| compound | space group | system | method | remark | result |
|---|---|---|---|---|---|
| MgZr2N3 | Pnma, No. 62 | - | the RPA on formation and cohesion (on r2SCAN's orbitals) | from hcp Zr | formation energy from exact exchange plus RPA correlation (EXX+RPA) -1.64 eV/atom |
| CaRh4Ge6 | I-42m, No. 121 | neutral germanium monovacancy | r²SCAN | - | energy to create a vacancy of the most electronegative constituent 1.30 eV; change in net magnetic moment per vacancy 0.00 μ_B |
| SbSi3Te6 | P2_1/m, No. 11 | - | r2SCAN+rVV10 | - | K0 27 GPa |
| MnFe2Ga3 | Cmmm, No. 65 | - | r²SCAN | - | average volume per atom 13.2 Å^3/atom |
| CuCrTeO6 | Pnn2 | - | r2SCAN+U | - | ΔHf -1.35 eV/atom |
| Li3Pt | Fm-3m | - | r²SCAN | - | magnetization M 0.00 μ_B/atom |
| Zr23IrN12 | Pmm2, No. 25 | - | r²SCAN | - | magnetization M 0.00 μ_B/atom |
| Fe2Pt | I4/mmm, No. 139 | - | r²SCAN | - | shear modulus 38 GPa; elastic modulus 107 GPa |
| ordered ZnTe0.5S0.5 | Cm, No. 8 | - | r2SCAN+rVV10 | - | shallow-donor binding energy in the hydrogenic effective-mass approximation 23.2 meV; orbit radius of a donor electron in the hydrogenic model 31.5 Å; ε_static (point-charge screening) 9.9 |
| Pm15AsSe8O48 | P1, No. 1 | - | r²SCAN | 4f moments left out | magnetization M 0.00 μ_B/atom |
| ZrGe | Pnma | (001) surface, sites: 1 | RPA, on RPBE's structures | - | H adsorption energy (RPA) 0.06 eV |
| Zr4GaC3 (0001) | P6_3/mmc, No. 194 | - | r²SCAN | - | energy of oxygen adsorption with the regularized-restored SCAN (r²SCAN) functional -3.64 eV |